GeRuSr [P4/nmm] | r²SCAN+rVV10 | solar absorptance αs (opaque) 51 % | luminous transmittance of a 10 nm thick film 35 % | hyperbolic bandwidth 0.00 eV | absorptive part ε2 of the interband dielectric function averaged from 800 to 2500 nm 25
BeCsP [P4/nmm] | r²SCAN+rVV10 | formation energy -0.46 eV per atom
MgTl2Yb [Fm-3m] | r2SCAN | distance between the nearest magnesium and thallium atoms 3.20 Å | distance between the nearest ytterbium and thallium atoms 3.20 Å
Al2BaGe2 [I4/mmm] | r2SCAN | density of states at the Fermi level 0.19 per eV per atom
Ho5Ir3 [P4/ncc] | r2SCAN | 5d orbital population per Ho atom (occupied states) 2.0 | occupied Ho 5d band center relative to the Fermi level -2.60 eV | 5d orbital population per Ir atom (occupied states) 8.1 | occupied Ir 5d band center relative to the Fermi level -2.77 eV
Ir5Zn [P4/mmm] | r2SCAN | modulus of elasticity in shear 159 GPa | Young's modulus 406 GPa | Poisson's ratio ν 0.28 | mass density 20.1 g/cm^3 | bulk modulus 301 GPa | universal anisotropy index A^U 0.21
Cl8HfPbTl2 [P2/m] | r²SCAN+rVV10 | Tl-site Vzz 11.0 ×10²¹ V/m² | electric field gradient asymmetry η at the thallium nucleus 0.25 | Pb-site Vzz -23.9 ×10²¹ V/m² | electric field gradient asymmetry η at the lead nucleus 0.69 | Hf-site Vzz -12.9 ×10²¹ V/m² | electric field gradient asymmetry η at the hafnium nucleus 0.36
AmCs2F6Rb [R-3m] | r2SCAN | magnitude of ms(Am) with SOC 5.19 μB | total spin moment M_spin with spin–orbit coupling (SOC) 5.83 μB per formula unit